With G0W0@ωB97X-D3(BJ)//ωB97X-D3(BJ), we obtain for gaseous GaBr3(py) (name: tribromo(pyridine)gallium) (remark: not checked against measurements) a binding energy of occupied level 8 counted down from the HOMO, degenerate levels counted once of 12.4 eV, a binding energy of occupied level 9 counted down from the HOMO, degenerate levels counted once of 14.4 eV, a binding energy of occupied level 10 counted down from the HOMO, degenerate levels counted once of 14.4 eV, a binding energy of occupied level 11 counted down from the HOMO, degenerate levels counted once of 15.3 eV, a binding energy of occupied level 12 counted down from the HOMO, degenerate levels counted once of 16.3 eV and a binding energy of occupied level 13 counted down from the HOMO, degenerate levels counted once of 17.4 eV. Calculations on gaseous GeH2(NCMe) (name: (acetonitrile)dihydridogermanium) with G0W0@ωB97X-D3(BJ)//ωB97X-D3(BJ) (remark: not checked against measurements) yield a binding energy of occupied level 8 counted down from the HOMO, degenerate levels counted once of 26.0 eV and a binding energy of occupied level 9 counted down from the HOMO, degenerate levels counted once of 30.0 eV.